Relaxed structures from a DFT study of Ti on Ta's site at the 1/2⟨111⟩ 71° mixed dislocation in Ta (Im-3m)

They can include metastable forms and reference structures, such as a clean host or a free molecule. Learned potentials proposed many of the starting structures, and made any amorphous part.

The defect in the dipole's cell (Ta413Ti), relaxed in PBEsol with the first 231 atoms held:
414
Lattice="30.8487 0 -0.4737 1.2608 27.9065 0.4453 0 0 8.5265" pbc="T T T"
Ta 14.874 15.332 0.028
Ta 7.152 10.682 0.148
Ta 10.999 13.112 0.087
Ta 7.092 15.407 0.147
Ta 19.155 22.257 0.098
Ta 10.897 8.396 0.165
Ta 3.28 12.8 0.208
Ta 23.549 24.294 0.231
Ta 4.018 3.467 0.433
Ta 8.194 5.916 0.442
Ta 27.9 21.998 0.473
Ta 8.321 1.388 0.553
Ta 12.544 3.618 0.685
Ta 25.194 19.517 0.75
Ta 13.573 13.009 0.996
Ta 13.613 17.757 0.997
Ta 17.624 19.985 0.979
Ta 9.647 20.142 1.04
Ta 5.534 22.376 1.026
Ta 13.698 22.417 1.038
Ta 1.227 24.447 0.955
Ta 9.606 24.735 1.019
Ta 5.402 26.893 0.951
Ta 6.077 8.172 1.098
Ta 9.707 10.812 1.052
Ta 5.829 12.969 1.112
Ta 9.69 15.467 1.05
Ta 5.74 17.719 1.105
Ta 21.946 22.139 1.067
Ta 17.883 24.565 1.094
Ta 13.751 26.983 1.077
Ta 1.963 15.114 1.179
Ta 1.703 19.909 1.154
Ta 26.382 24.253 1.28
Ta 2.677 1.157 1.415
Ta 6.875 3.611 1.431
Ta 30.835 22.162 1.491
Ta 11.108 1.388 1.567
Ta 11.217 5.923 1.664
Ta 31.465 17.425 1.678
Ta 27.564 19.526 1.82
Ta 8.526 8.387 1.937
Ta 16.213 17.662 1.913
Ta 20.225 19.872 1.871
Ta 4.061 24.584 1.924
Ta 8.203 26.988 1.936
Ta 12.26 10.707 1.957
Ta 8.401 13.1 2.016
Ta 12.291 15.434 1.957
Ta 8.356 17.796 2.011
Ta 4.319 20.026 2.043
Ta 12.322 20.127 1.968
Ta 16.417 22.349 1.992
Ta 8.263 22.433 1.974
Ta 12.353 24.729 1.994
Ta 4.626 10.489 2.079
Ta 4.515 15.278 2.082
Ta 24.877 21.99 2.094
Ta 20.705 24.43 2.068
Ta 16.543 26.885 2.065
Ta 5.258 5.752 2.266
Ta 29.218 24.302 2.327
Ta 5.515 1.293 2.397
Ta 9.711 3.66 2.478
Ta 13.907 1.295 2.568
Ta 22.75 19.713 2.738
Ta 30.013 19.743 2.659
Ta 2.568 26.757 2.815
Ta 10.998 13.112 2.929
Ta 14.874 15.332 2.871
Ta 10.988 17.809 2.925
Ta 14.983 20.069 2.899
Ta 2.786 22.284 2.927
Ta 19.155 22.257 2.94
Ta 10.982 22.448 2.926
Ta 6.848 24.683 2.892
Ta 10.978 27.022 2.926
Ta 10.897 8.396 3.007
Ta 7.152 10.682 2.99
Ta 7.092 15.407 2.989
Ta 3.157 17.596 3.046
Ta 6.974 20.103 2.959
Ta 15.106 24.668 2.965
Ta 3.28 12.8 3.051
Ta 23.549 24.294 3.073
Ta 4.018 3.467 3.275
Ta 8.194 5.916 3.284
Ta 27.9 21.998 3.315
Ta 8.321 1.388 3.396
Ta 12.544 3.618 3.527
Ta 25.193 19.517 3.592
Ta 13.573 13.009 3.838
Ta 13.613 17.757 3.839
Ta 17.624 19.985 3.821
Ta 1.227 24.447 3.798
Ta 5.402 26.893 3.793
Ta 6.078 8.172 3.94
Ta 9.707 10.812 3.894
Ta 9.69 15.466 3.893
Ta 5.74 17.719 3.947
Ta 9.647 20.142 3.882
Ta 21.946 22.139 3.909
Ta 5.534 22.376 3.869
Ta 13.698 22.417 3.88
Ta 17.883 24.565 3.937
Ta 9.606 24.735 3.861
Ta 13.751 26.983 3.919
Ta 5.829 12.969 3.954
Ta 1.963 15.114 4.021
Ta 1.703 19.909 3.996
Ta 26.382 24.253 4.122
Ta 2.677 1.157 4.257
Ta 6.875 3.611 4.273
Ta 30.835 22.162 4.333
Ta 11.108 1.388 4.409
Ta 11.216 5.923 4.506
Ta 31.465 17.425 4.52
Ta 27.564 19.526 4.662
Ta 20.225 19.872 4.714
Ta 8.527 8.387 4.779
Ta 12.26 10.707 4.799
Ta 12.291 15.434 4.799
Ta 16.213 17.662 4.755
Ta 12.322 20.127 4.81
Ta 16.417 22.349 4.834
Ta 8.263 22.433 4.816
Ta 4.061 24.584 4.767
Ta 12.353 24.729 4.836
Ta 8.203 26.988 4.778
Ta 4.626 10.489 4.921
Ta 8.401 13.1 4.858
Ta 4.515 15.278 4.924
Ta 8.356 17.796 4.853
Ta 4.319 20.026 4.885
Ta 24.877 21.99 4.937
Ta 20.705 24.43 4.911
Ta 16.543 26.885 4.907
Ta 5.258 5.752 5.108
Ta 5.515 1.293 5.239
Ta 29.218 24.302 5.169
Ta 9.711 3.66 5.32
Ta 13.907 1.295 5.41
Ta 30.013 19.743 5.501
Ta 22.75 19.713 5.581
Ta 14.874 15.332 5.713
Ta 14.984 20.069 5.741
Ta 6.848 24.683 5.734
Ta 2.568 26.757 5.657
Ta 10.897 8.396 5.849
Ta 7.152 10.682 5.833
Ta 10.999 13.113 5.771
Ta 7.092 15.407 5.831
Ta 10.988 17.809 5.767
Ta 6.974 20.103 5.801
Ta 2.786 22.284 5.769
Ta 19.155 22.257 5.782
Ta 10.982 22.448 5.768
Ta 15.106 24.668 5.807
Ta 10.978 27.022 5.768
Ta 3.28 12.8 5.893
Ta 3.157 17.596 5.889
Ta 23.549 24.295 5.915
Ta 4.018 3.467 6.117
Ta 8.194 5.916 6.127
Ta 8.321 1.388 6.238
Ta 27.899 21.998 6.158
Ta 12.544 3.618 6.369
Ta 25.194 19.517 6.434
Ta 1.227 24.447 6.64
Ta 5.402 26.893 6.635
Ta 9.707 10.812 6.736
Ta 13.573 13.009 6.68
Ta 9.69 15.467 6.735
Ta 13.613 17.757 6.681
Ta 17.624 19.985 6.663
Ta 9.647 20.142 6.724
Ta 5.534 22.376 6.711
Ta 13.698 22.417 6.722
Ta 9.606 24.735 6.703
Ta 6.077 8.172 6.782
Ta 5.829 12.969 6.796
Ta 5.74 17.719 6.789
Ta 1.703 19.909 6.838
Ta 21.946 22.139 6.751
Ta 17.883 24.565 6.779
Ta 13.751 26.983 6.761
Ta 1.963 15.114 6.864
Ta 26.382 24.253 6.964
Ta 2.677 1.157 7.099
Ta 6.875 3.611 7.115
Ta 30.835 22.162 7.175
Ta 11.108 1.388 7.251
Ta 11.217 5.923 7.347
Ta 31.465 17.425 7.362
Ta 27.564 19.526 7.504
Ta 8.527 8.387 7.621
Ta 12.26 10.707 7.641
Ta 12.291 15.434 7.642
Ta 16.213 17.662 7.598
Ta 20.225 19.872 7.555
Ta 4.061 24.584 7.609
Ta 8.203 26.988 7.62
Ta 8.401 13.1 7.7
Ta 8.356 17.796 7.695
Ta 4.319 20.026 7.727
Ta 12.322 20.127 7.653
Ta 16.417 22.349 7.676
Ta 8.263 22.433 7.659
Ta 12.353 24.729 7.678
Ta 16.543 26.885 7.75
Ta 4.626 10.49 7.763
Ta 4.515 15.278 7.767
Ta 24.877 21.99 7.778
Ta 20.705 24.43 7.752
Ta 5.258 5.752 7.95
Ta 29.218 24.303 8.01
Ta 5.515 1.293 8.081
Ta 9.712 3.66 8.162
Ta 13.907 1.295 8.252
Ta 30.014 19.743 8.343
Ta 22.751 19.713 8.422
Ta 2.568 26.757 8.5
Ta 10.988 17.809 8.61
Ta 6.974 20.103 8.643
Ta 14.983 20.069 8.584
Ta 2.786 22.284 8.612
Ta 10.982 22.448 8.611
Ta 6.848 24.683 8.577
Ta 15.106 24.668 8.65
Ta 10.978 27.022 8.611
Ta 3.157 17.596 8.731
Ta 22.343 0.931 -0.162
Ta 18.21 3.349 -0.18
Ta 30.351 10.194 -0.191
Ta 30.262 14.943 -0.198
Ta 26.488 3.178 -0.103
Ta 22.397 5.498 -0.122
Ta 30.557 5.538 -0.113
Ta 26.443 7.771 -0.125
Ta 18.47 7.928 -0.063
Ta 22.481 10.153 -0.081
Ta 26.4 12.446 -0.136
Ta 22.519 14.902 -0.082
Ta 30.691 1.021 -0.037
Ta 14.783 10.532 0.032
Ta 18.661 12.711 -0.025
Ta 3.54 8.005 0.233
Ta 19.363 26.751 0.204
Ta 27.772 26.525 0.361
Ta 16.731 1.162 0.71
Ta 25.114 0.893 0.83
Ta 20.987 3.245 0.79
Ta 25.11 5.467 0.828
Ta 16.941 5.656 0.817
Ta 29.118 7.811 0.796
Ta 25.102 10.101 0.829
Ta 28.998 12.505 0.767
Ta 25.093 14.798 0.827
Ta 28.94 17.231 0.766
Ta 29.244 3.232 0.864
Ta 21.112 7.843 0.856
Ta 17.314 10.373 0.935
Ta 21.219 12.58 0.885
Ta 17.432 15.198 0.941
Ta 21.31 17.379 0.882
Ta 13.341 8.198 1.018
Ta 2.086 10.318 1.183
Ta 22.187 26.617 1.189
Ta 2.458 5.63 1.302
Ta 30.578 26.621 1.36
Ta 19.552 1.029 1.692
Ta 15.389 3.482 1.689
Ta 27.732 10.115 1.746
Ta 27.69 14.812 1.741
Ta 27.89 0.926 1.821
Ta 23.74 3.187 1.764
Ta 27.828 5.482 1.784
Ta 19.679 5.565 1.766
Ta 23.771 7.785 1.787
Ta 19.883 10.249 1.844
Ta 23.801 12.474 1.8
Ta 19.974 15.05 1.85
Ta 23.832 17.204 1.799
Ta 15.869 8.04 1.886
Ta 16.119 12.86 1.907
Ta 0.728 12.635 2.147
Ta 0.924 7.889 2.187
Ta 24.985 26.524 2.19
Ta 1.183 3.33 2.305
Ta 30.262 14.943 2.644
Ta 22.343 0.931 2.679
Ta 26.487 3.18 2.737
Ta 18.21 3.348 2.662
Ta 22.403 5.506 2.727
Ta 30.558 5.538 2.729
Ta 14.148 5.773 2.69
Ta 26.434 7.772 2.723
Ta 30.352 10.194 2.651
Ta 26.401 12.445 2.704
Ta 26.385 17.1 2.705
Ta 30.691 1.021 2.806
Ta 18.471 7.928 2.778
Ta 22.485 10.143 2.766
Ta 18.661 12.712 2.817
Ta 22.519 14.903 2.76
Ta 18.78 17.538 2.821
Ta 14.782 10.531 2.874
Ta 19.363 26.751 3.046
Ta 3.54 8.004 3.076
Ta 27.772 26.526 3.203
Ta 16.732 1.161 3.552
Ta 20.989 3.248 3.634
Ta 29.115 7.811 3.64
Ta 28.999 12.505 3.609
Ta 28.94 17.23 3.608
Ta 25.114 0.893 3.672
Ta 29.244 3.232 3.706
Ta 25.112 5.465 3.671
Ta 16.94 5.656 3.66
Ta 21.109 7.843 3.699
Ta 25.105 10.103 3.673
Ta 21.22 12.577 3.729
Ta 25.093 14.798 3.67
Ta 21.31 17.379 3.724
Ta 17.313 10.373 3.778
Ta 17.433 15.198 3.782
Ta 13.341 8.198 3.86
Ta 2.086 10.318 4.025
Ta 22.187 26.617 4.031
Ta 2.458 5.63 4.144
Ta 30.578 26.621 4.202
Ta 19.551 1.028 4.532
Ta 15.389 3.482 4.531
Ta 23.74 3.186 4.605
Ta 27.829 5.481 4.624
Ta 19.678 5.565 4.607
Ti 23.77 7.782 4.632
Ta 27.733 10.116 4.587
Ta 23.801 12.477 4.641
Ta 27.69 14.812 4.583
Ta 23.832 17.204 4.641
Ta 27.89 0.926 4.664
Ta 15.868 8.04 4.729
Ta 19.882 10.249 4.685
Ta 16.119 12.861 4.749
Ta 19.974 15.05 4.692
Ta 0.924 7.888 5.028
Ta 0.728 12.636 4.99
Ta 24.985 26.524 5.032
Ta 1.183 3.33 5.148
Ta 22.344 0.931 5.521
Ta 18.211 3.348 5.504
Ta 14.148 5.773 5.532
Ta 30.351 10.195 5.493
Ta 26.399 12.442 5.547
Ta 30.262 14.944 5.486
Ta 26.385 17.1 5.547
Ta 30.691 1.021 5.648
Ta 26.485 3.182 5.579
Ta 22.395 5.495 5.561
Ta 30.557 5.538 5.571
Ta 26.447 7.77 5.559
Ta 18.473 7.927 5.62
Ta 22.478 10.157 5.601
Ta 22.52 14.902 5.602
Ta 14.782 10.532 5.716
Ta 18.66 12.712 5.658
Ta 18.78 17.538 5.663
Ta 3.54 8.005 5.918
Ta 19.363 26.751 5.889
Ta 27.772 26.525 6.046
Ta 16.731 1.161 6.395
Ta 25.115 0.893 6.514
Ta 20.988 3.247 6.476
Ta 29.245 3.231 6.548
Ta 25.104 5.476 6.506
Ta 16.939 5.656 6.501
Ta 21.122 7.844 6.533
Ta 29.116 7.811 6.482
Ta 25.099 10.091 6.507
Ta 28.999 12.506 6.451
Ta 25.093 14.8 6.512
Ta 28.94 17.23 6.45
Ta 17.313 10.373 6.62
Ta 21.219 12.581 6.571
Ta 17.433 15.198 6.625
Ta 21.31 17.379 6.566
Ta 13.341 8.198 6.702
Ta 2.086 10.318 6.867
Ta 22.186 26.618 6.874
Ta 2.458 5.63 6.987
Ta 30.578 26.621 7.044
Ta 19.551 1.029 7.375
Ta 23.74 3.187 7.446
Ta 15.389 3.482 7.373
Ta 19.678 5.565 7.448
Ta 27.731 10.116 7.428
Ta 27.689 14.812 7.424
Ta 27.889 0.926 7.505
Ta 27.827 5.482 7.465
Ta 23.771 7.784 7.475
Ta 19.883 10.249 7.526
Ta 23.801 12.475 7.482
Ta 19.974 15.049 7.534
Ta 23.832 17.204 7.484
Ta 15.869 8.041 7.57
Ta 16.119 12.861 7.591
Ta 0.727 12.635 7.832
Ta 0.923 7.888 7.871
Ta 24.985 26.524 7.875
Ta 1.183 3.33 7.99
Ta 14.148 5.773 8.374
Ta 26.385 17.099 8.389
Ta 18.78 17.539 8.506
